First-principles data

crystal; system; theory; remark; Bader effective charge of nitrogen in the ground state [e]; final-state Bader charge of N, including the core-hole charge [e]; change in adsorbate Bader electron population from the ground state to the core-hole state (overestimates electron transfer)
AlN(10-10), with one NH2 on each top Al and one H on each top N; "N atom (in CH6AlN2; bonded to H, N and Al; accepting 2 H bonds from N, donating an H bond to N) of the adsorbed product of the step N-AlMe2* + N2H4 → N-AlMe(NHNH2)* + CH4 (earlier: AlMe3 monomer binds at N-H and loses Me as CH4), coverage 1.08 per nm²"; r²SCAN on r²SCAN+rVV10 geometries; the product may have lower forms; -1.17; -1.03; 0.19